Formula & Theory & Remark & Activation energy for migration of the Sc–vacancy pair on Ru sites [eV] \\
\hline
diffusion of scandium in bulk ruthenium & DFT-PBEsol & the same calculation in r2SCAN missed its lab check & 2.40 \\